DFT results

Crystal  System  Theory  Effective coordination number of O  Mean interatomic distance from O to its bonded neighbors [Å]
Sr-substituted Zn0.67Mg0.33O in the rocksalt structure (Sr cation-site fraction 4.17%)  fully relaxed, single Zn30Mg16Sr2O48 SQS  r2SCAN+rVV10  5.8  2.131
polar Pca2₁ phase of Hf0.5Zr0.5O2 with 3.12 cat.% Ba and compensating vacancies on 1.56% of O sites  Zr16Hf15BaO63 SQS supercell, one configuration, matched to the polar phase's (111) plane at +1% biaxial strain, own lowest-energy orientation  r2SCAN+rVV10  3.3  2.141
HfO2:Y,Mo (12.5 and 6.25 cat%, respectively) in the monoclinic P21/c phase  fully relaxed, single Hf26Y4Mo2O64 SQS  r2SCAN+rVV10  3.3  2.120
monoclinic (P21/c) Hf0.75Zr0.25O2 with Ga on 12.5% of the cation sites and compensating vacancies on 3.12% of the O sites  stress-free, one quasi-random Hf21Zr7Ga4O62 cell  r2SCAN+rVV10  3.3  2.098